Crystal  Symmetry  Functional  E_f [eV/atom]
tetragonal LaScTaIr2  No. 119  r2SCAN  -0.78
cubic SrPt4Tl  No. 216  r2SCAN  -0.63
monoclinic LiSmEuS3  No. 12  r2SCAN  -2.21
tetragonal LaSnTe  No. 139  r2SCAN+rVV10  -1.26
tetragonal MgAu6Bi  No. 123  r2SCAN  -0.13
monoclinic NaPbPdO4  No. 15  r2SCAN  -1.00
triclinic C12H17Cl2N2O3Re  No. 1  r2SCAN+rVV10  -0.34
monoclinic SrMg3In  No. 11  r2SCAN  -0.20